formula; theory; remark; result
GaSb0.9375As0.0625/AlSb heterojunction, pseudomorphic on InAs(110); HSE06+SOC; -; "CBO (second layer − the first layer) 0.441 eV; VBO (first layer − the second layer) 0.377 eV; theoretical energy gap of the first layer 0.544 eV; theoretical energy gap of the second layer 1.362 eV"
In(101) on BP(110) (zinc blende structure); r2SCAN+rVV10; this method failed its lab check; "separation work 1.35 J/m2; work of adhesion W_ad (at most 2γ_metal) 1.03 J/m2; wetting angle θ 0 deg"